DFT-r2SCAN run on InCuBrI3 [No. 1], aluminum-on-indium substitution (Al(In)), 1 of 5 replaced finished: unit cell dimension a = 6.202 Å, unit-cell parameter b = 6.344 Å, length of lattice vector c = 7.242 Å, avg. dopant–NN distance (4 neighbors) = 2.506 Å, relative change in volume per atom = -0.969 %
DFT-HSE06 run on Al4AuCaGe2 [No. 166], neutral vacant germanium site (Va(Ge)), supercell of 32 atoms finished: density of states within about 0.4 eV of the Fermi energy = 0.155 states/eV per atom
HISS run on RuIr3Si2 [Pmc21], Ni substituting for Si (10-fold site), 12.5% Ni finished: density of states within about 0.4 eV of the Fermi energy = 0.367 states/eV per atom
MS-PBEl run on AlWTaTi(110) [No. 99], 9.2 Å thick film (remark: doubtful: it includes the strain energy of another functional's geometry) finished: surface formation energy = 2.4 J m-2
SG4 run on CdZn2Te3(100) [No. 36], 19.7 Å thick film finished: E_vac − E_VBM = 5.1 eV
PBEsol+SOC run on CoMgLi2N2 [No. 160] (remark: not the ground state) finished: density of states within about 0.4 eV of the Fermi energy = 0.452 states/eV per atom, highest spin moment of any atom = 2.030 μB, magnitude of the largest atomic orbital magnetic moment = 0.146 μB
PET-OMat-S (machine-learned potential) run on GaCuPdLa [No. 160] finished: frequency of the lowest Γ-point optical mode (negative values denote imaginary frequencies) = 54.71 cm-1
DFT-HSE06 run on CuLa3(100) [No. 62], 7.0 Å thick film finished: work function φ = 2.8 eV